{"formula": "slab model of the tetragonal Hf0.5Zr0.5O2 (110) surface (P42/nmc, free-standing, 6 cation layers)", "case": "indexed on a 3.6 × 3.6 × 5.2 Å cell, Hf and Zr in alternate planes, with 2 H2O taken up on each face per 26 Å² cell", "xc": "LDA on r²SCAN+rVV10 geometries", "remark": "the same calculation in r2SCAN+rVV10 missed its lab check; the bare film is only metastable; it may have no barrier to the lower form; only metastable", "[E(slab + n H2O) − E(bare slab) − n E(H2O)]/n [eV]": -2.327}
{"formula": "Mo(110)-(2×1) with 0.5 ML of O in threefold hollow sites", "case": "C atom (in C11H19O2; bonded to H and 2 C) of reacted 2,2,6,6-tetramethyl-3,5-heptanedione (enol) (split into C11H19O2 (on Mo) and H (on O)), coverage 0.55 per nm²", "xc": "r²SCAN on r²SCAN+rVV10 geometries", "remark": "other products may be lower", "ground-state partial charge on C from Bader analysis [e]": 0.09, "atoms-in-molecules (AIM) charge on C with the core vacancy present and its charge counted [e]": -1.30, "adsorbate Bader electron gain in the core-hole state (overstates charge transfer)": 0.75}
{"formula": "α-Al2O3(0001) (hydroxylated, bridging OH: 15.3 nm⁻²)", "case": "band of the umbrella of CH3 bonded to C (one mode per cell) at the reacting site after the step O-SiMe3* + ZnEt2 → O-ZnEt* + SiMe3Et (earlier: SiMe3(NMe2) binds at O-H and loses NMe2 as HNMe2), 1.4 nm² cell", "xc": "GGA-PBEsol", "remark": "not checked against measurements; another conformer than in r2SCAN+rVV10; the product may have lower forms; rough, from few k-points", "total in-plane IR intensity per cell (both components added) [km/mol]": 0.5}
{"formula": "In-Ga-O in the amorphous phase (In:Ga at. ratio 1:2)", "case": "O atom (neighbours Ga at 1.83 Å (which has 4 O), In at 2.07 Å (4 O), In at 2.13 Å (6 O)), defect-free, quenched sample 1, 1 eV broadening, energy scale calibrated to ZnO's measured peak", "xc": "r²SCAN with a full core hole", "remark": "such values missed their lab check; a learned potential made the glass", "O K-edge XANES onset energy at σ = 0.25 Mb [eV]": 532.20, "spectral centroid E_c of the oxygen K-edge absorption in the range 528 to 548 eV [eV]": 538.30, "1st peak energy in O K-XANES (of 2 peaks) [eV]": 533.7, "photon energy of O K-edge absorption peak 2 of 2 [eV]": 536.8}